Simulation summary

Q: What does DFT (r2SCAN) give for the CsCl-type ScIr(111) surface?
A: The surface formation energy is 2.32 J m-2.